Simulation summary

crystal & space group & system & theory & remark & result \\
\hline
the gas-phase reaction GaMe2(tBu) → GaHMe2 + Me2C=CH2 & - & - & ωB97M(2)//PBE0-D3(BJ) & the same calculation in ωB97M-V missed its lab check & ΔH‡ (298 K), one step 150.7 kJ/mol \\
C2H4 adsorbed on Al/Co-terminated CoAl(110) & - & - & detailed balance with unit sticking on r2SCAN+rVV10//rev-vdW-DF2 & the same calculation in rev-vdW-DF2 missed its lab check on binding energies; the slab's lower magnetic state isn't used & base-10 logarithm of the desorption rate constant in s⁻¹ at 200 °C -0.7; base-10 logarithm of the desorption rate constant in s⁻¹ at 300 °C 2.4; base-10 logarithm of the desorption rate constant in s⁻¹ at 400 °C 4.5 \\
monolayer MoS2 with 8.6 × 10¹⁴ cm⁻² of adsorbed hydrogen & - & reaction H(g) → H(surface), surface unit cell of 1.40 nm² & RPBE//r2SCAN+rVV10 & not checked against measurements; a rebuilt layer, which a real surface needn't reach & average reaction energy from zero to this coverage -1.30 eV \\
Al (aluminum) & Fm-3m, #225 & sheared along [110] on (001), cell otherwise free to relax & PBEsol & - & shear stress based on instantaneous area at a shear strain γ of 1.4% 0.52 GPa; shear stress based on instantaneous area at a shear strain γ of 3.5% 1.27 GPa; shear stress based on instantaneous area at a shear strain γ of 7% 2.50 GPa; shear stress based on instantaneous area at a shear strain γ of 10.5% 3.61 GPa; shear stress based on instantaneous area at a shear strain γ of 14% 4.48 GPa; shear stress based on instantaneous area at a shear strain γ of 17.5% 5.11 GPa \\
gas-phase reaction TiCl(OMe)3 → TiCl(OMe)2 + OMe & - & - & r2SCAN-D4//PBE0-D3(BJ) & not checked against measurements & enthalpy of bond dissociation at 298 K 395.9 kJ/mol \\
MgO (magnesium oxide) & Fm-3m, #225 & pair made of an interstitial hydrogen atom and an interstitial hydrogen atom, charge 0, C3v symmetry, local vibrational mode: the 3rd highest of 4, mainly a rattling of the whole H2 molecule, 2-fold degenerate & r2SCAN & the structure may be metastable in r2SCAN; the structure changed as it relaxed & harmonic vibrational frequency 1147 cm⁻¹; harmonic wavenumber for a supercell of 78 lattice sites with single-k-point sampling 1155 cm⁻¹; harmonic frequency with both H atoms of the defect replaced by D 851 cm⁻¹ \\
amorphous In-Zn oxide (In:Zn = 1:3) & - & O atom (bonded to 1 In and 3 Zn; 2.64 Å from the defect) at interstitial H (charge -1; as H on metal; nearest metals Zn at 1.7 Å, Zn at 1.7 Å, Zn at 2.6 Å, In at 3.0 Å and Zn at 3.1 Å) & r2SCAN & not checked against measurements; a learned potential made the glass; usually not the lowest form at this charge; includes a lasting rearrangement of the glass; without the cell's charged background, about 0.2 eV higher per unit of positive charge; with the core hole its sign may differ & initial-state O 1s core-level binding energy shift relative to the O average in the defect-free film -0.48 eV; initial-state chemical shift of the O 1s XPS binding energy from the same atom's defect-free value -0.17 eV \\
one Cu atom replacing one Si atom 0.4 Å under the Si-terminated (021) face of ZrSi2 & - & axes c < a < b, Cu relaxes off the site & rev-vdW-DF2 & this method missed its lab check on pure metals & substitution energy E_sub (Cu on the Si site, elemental solid reference states) 0.15 eV; energy of segregation from the corresponding site 5.3 Å deep to this site (negative if favorable) -0.86 eV \\
Zn in place of Ga at the 180° domain wall on (10-10) in wurtzite GaN & - & the zigzag inversion boundary IDB*, charge -1, one defect per 99 Å² of wall, wall moving held flat & r2SCAN+rVV10 & not checked against measurements & energy barrier for moving the defect-free domain wall over the same wall area 3.439 eV \\
hydroxylated monoclinic ZrO2(001), with 7.5 bridging OH per nm² & - & etch step *Zr + *OH + HBr(g) → *Zr-Br + H2O(g) (HBr turning OH into H2O), 1.07 nm² cell & RPBE//r2SCAN+rVV10 & not checked against measurements; no saddle was found & overall energy barrier (largest increase from any state to a subsequent one, including desorption) 0.39 eV \\
Ni8Bi8SI & P4, #75 & structure optimized with r2SCAN & r2SCAN + Boltzmann transport with a constant mean free path & not checked against measurements & transverse Lorentz-force magnetoresistance Δρ/ρ (mean over three axes, B × MFP = 100 T nm) 2.4 %; transverse Lorentz-force magnetoresistance Δρ/ρ (mean over three axes, B × MFP = 1000 T nm) 70 %; ordinary (orbital) longitudinal magnetoresistance averaged over three axes at a field–mean-free-path product of 100 T nm 0.98 %; ordinary (orbital) longitudinal magnetoresistance averaged over three axes at a field–mean-free-path product of 1000 T nm 18 % \\
bare Ru(0001) & - & C atom (bonded to 3 H and Pt) of intact adsorbed Pt(MeCp)Me3, coverage 0.99 per nm² & PBEsol ΔSCF on r2SCAN+rVV10 geometries & its lab check passed, but had no case like this; partly dissociated, with a bond stretched by over 18%; at best metastable, as a reacted form is lower; a charge-transfer final state, so the main line may lie higher & C 1s core-level binding energy relative to EF (calibrated against one experimental peak) 283.89 eV \\